[a fit to the RPA's screening (on r²SCAN's bands)] orthorhombic O3 Sc1 Y1 (Pnma, orthorhombic): inverse range of the screening = 1.45 Å⁻¹
[a fit to the RPA's screening (on r²SCAN's bands)] monoclinic O2 Sc1 (C2/m, monoclinic): inverse range of the screening = 1.50 Å⁻¹